DFT results

- CoMn in Imma, orthorhombic, (001) facet: r2SCAN specific surface energy 2.20 J m⁻²
- Ag<sub>2</sub>CoS<sub>3</sub>Zn in P6<sub>3</sub>/mmc, hexagonal: r2SCAN+rVV10 V/N 17.0 Å^3/atom
- Co<sub>3</sub>NiTe<sub>8</sub> in P-3m1, trigonal, (0001) facet, non-spin-polarized: r2SCAN E<sub>vac</sub> − E<sub>F</sub> 4.98 eV
- Cl<sub>2</sub>F<sub>2</sub>H<sub>2</sub>Sr<sub>2</sub>Yb in Cmce, orthorhombic: r2SCAN ΔH<sub>f</sub> -2.57 eV atom⁻¹
- OSi<sub>2</sub>Ti<sub>5</sub> in Pbam, orthorhombic: r2SCAN max. atomic moment 0.54 μB, magnetic polarization J 0.00 T, magnitude of the spin polarisation P at the Fermi energy 0.00 %, energy by which FM order is favored over the best competing order -12 meV per magnetic atom
- Sr2CrRuO6 in R-3: r2SCANh r²SCANh bandgap E<sub>g</sub> 1.65 eV, minimum direct gap minus fundamental gap from r2SCANh 0.17 eV
- SrO2 in P1: r2SCAN bulk elastic modulus 66 GPa
- Cr<sub>2</sub>O<sub>3</sub> in R-3c, rhombohedral, plane: (0 0 1), along: 1 0 0: r2SCAN τ<sub>ideal</sub> on (001) along [100] 27.8 GPa, shear strain corresponding to the ideal shear strength 22 %